Formula & Space group & Theory & Remark & Bulk-to-shear modulus ratio & Longitudinal sound velocity [km/s] & v$_t$ [km/s] & v$_m$ [km/s] & T$_{Debye}$ [K] & Lower limit of lattice thermal conductivity [W/m-K] \\
\hline
Hf$_5$NbC$_5$ & C2/m & DFT (r2SCAN) & metallic, and in good metals electrons carry most of the heat & 1.42 & 6.10 & 3.68 & 4.07 & 511 & 1.3 \\